## 2H-Te2W
WC results
remark: doubtful: it includes the strain energy of another functional's geometry
formation energy: -0.07 eV per atom
expt.: Te2W (Pmn21): formation enthalpy = -38 kJ/mol (single crystal, 298.15 K, fluorine combustion calorimetry)